Simulation summary

Calculations on ZnGaAlGeAs4 in I-4 with r2SCAN yield a magnetic moment per atom of 0.0 μ_B/atom.
Calculations on SrMgMo4O14 in P-1 with r2SCAN yield an elastic shear modulus of 20 GPa and an E of 48 GPa.
With r2SCAN+rVV10, we obtain for Ba3SnS4 in R3m, no. 160 a magnetic moment per atom of 0.0 μ_B/atom.
Calculations on LaAl3Si3 in R-3, no. 148 with HSEsol yield an E_f of -0.2 eV/atom.
Calculations on Ir2HgZnIn4 in P42/m, no. 84 (temperature: 600, bands: hse06, carriers: holes, doping: 19) with perturbation theory (r2SCAN) yield an AMSET input high-frequency relative permittivity of 20.5.
With r2SCAN+U, we obtain for Mn3CrO4 in Cmmm, no. 65 a magnetic moment per atom of 0.0 μ_B/atom.
Calculations on the (110) surface of Ti2PoO6 in P-1 with r2SCAN yield a VBM depth below vacuum of 6.9 eV.
Calculations on Mg2In4Se3S5 in P3m1, no. 156 with r2SCAN+rVV10 yield an elastic shear modulus of 17 GPa and an E of 45 GPa.
Calculations on Rh2O3(II) (temperature: 300, grain: 20) with r2SCAN yield a lattice contribution to the thermal conductivity at 300 K, maximized over direction (Boltzmann equation, r2SCAN functional) of 51.10 W/(m K), an isotopically pure average lattice thermal conductivity at 300 K (r2SCAN, BTE) of 48.29 W/(m K), a 4ph scattering rate Γ_4ph normalised by the total rate for heat-carrying modes at 300 K (BTE with r2SCAN force constants) of 1.7 %, a thermal-conductivity-weighted median phonon mean free path at 300 K from r2SCAN BTE calculations of 121.6 nm, a lattice thermal conductivity along the a axis at 300 K from the Boltzmann transport equation with r2SCAN of 43.62 W/(m K) and a κph(300 K) parallel to b from the Peierls–Boltzmann equation at the r²SCAN level of 51.10 W/(m K).
Calculations on InAl2Sb3 in P3m1, no. 156 with r2SCAN+rVV10 yield a calculated density of 4.78 g/cm³, an E_hull (compound itself excluded from the hull) of 14 meV per atom and an E_coh of 3.30 eV/atom.
Calculations on Li2PdH4 in Cmce with r2SCAN yield an E_hull (compound itself excluded from the hull) of 29 meV per atom and an electronic density of states at the Fermi level N(EF) of 0.10 per eV per atom.
Calculations on the (112) surface of KHg2 in Imma with r2SCAN yield a surface energy γ of 0.3 J/m².
With HSE06, we obtain for PtS in P42/mmc, no. 131 (temperature: 300) a BTE-predicted c-direction phonon thermal conductivity κph at 300 K in HSE06 of 89.49 W/(m K).
With r2SCAN, we obtain for MgZr in Pm-3m, no. 221 a calculated density of 4.39 g/cm³, an E_coh of 3.62 eV/atom and an electronic density of states at the Fermi level N(EF) of 0.481 per eV per atom.
Calculations on Pb2MnUO6 in R3 with r2SCAN+U yield a FM stabilisation energy against the most favourable competing order of 1 meV per magnetic atom.
With r2SCAN, we obtain for Ag2InAlTe4 in P2221, no. 17 a mean atomic volume of 32 Å^3/atom.
With r2SCAN with spin-orbit coupling, we obtain for NaTlO2 in I-42d an E_inv (r2SCAN, negative for inverted bands) of 0.71 eV.
With Boltzmann equation in PET-MAD, on a structure that the potential relaxed and DFT didn't, we obtain for Cs2SrSiTe4 in P212121, no. 19 (temperature: 300) a relative coherence contribution to the lattice thermal conductivity at 300 K (BTE, machine-learned potential) of 56.29 %, a four-phonon scattering rate normalized to the total rate for heat-carrying phonons at 300 K (BTE with MLP force constants) of 12.1 %, a thermal-conductivity-weighted median phonon mean free path at 300 K from the BTE with a machine-learning interatomic potential of 5.6 nm, a MLIP lattice thermal conductivity in the a direction at 300 K from the phonon BTE of 0.23 W/(m K), a κL along b at 300 K (BTE, MLIP) of 0.20 W/(m K) and a lattice contribution to the c-axis thermal conductivity at 300 K from Boltzmann transport theory with a machine learning potential (MLP) of 0.24 W/(m K).
With r2SCAN, we obtain for Ca3MgZn6N6F2 in R3m, no. 160 a magnetic moment per atom of 0.0 μ_B/atom.
Calculations on MgCdZn2P4 in P21 with r2SCAN yield a calculated smallest direct gap of 1.24 eV.
With r2SCAN, we obtain for In4Ga3N7 in P31 (temperature: 300) a phonon thermal conductivity along the c axis at 300 K from r2SCAN Boltzmann transport calculations of 37.81 W/(m K).
Calculations on ZrSnSi2Se6 in R3, no. 146 (start: r²SCAN, carriers: holes) with G0W0@r2SCAN yield a G0W0 hole effective mass along the lightest direction of 0.79 m_0, a hole mass mh at the G_0W_0 level (max. over directions) of 4.28 m_0, an assured valence-band density of states effective mass in the G0W0 approximation of 4.23 m_0, a p-type Fermi surface complexity factor Nv*K* from G0W0 of 9.1 and an assured Nv*K* for holes from single-shot GW of 8.5.
With r2SCAN, we obtain for the (331) surface of Nb2Ru6B in Fm-3m a surface energy γ of 3.0 J/m².
With r2SCAN+U, we obtain for Ag2Ni3Mn3FePt(AsO4)2(PO4)4 in C2, no. 5 a calculated smallest direct gap of 1.95 eV.